Simulation summary

Calculations on a Σ = 5 (210) iridium grain boundary with phosphorus segregated to the tight substitutional site with PET-MAD (a learned potential, grain ang: 16, relaxed ang: 12) yield a GB segregation energy E_seg per defect of -0.916 eV, a GB energy of 0.541 J/m2 and a grain-boundary free volume of 1.07 angstrom.

With kinetic Monte Carlo on BEEF-vdW (Quantum ESPRESSO), we obtain for O* on Pt_ML/Ir(111) after O2 exposure (100 L, T = 300 K) an atomic oxygen coverage Θ of 0.00 ML.